Simulation summary

Calculations on CSiO4 (F-43m) with SevenNet-0+D3(BJ) (machine-learned potential) yield an energy of formation of -1.7 eV per atom.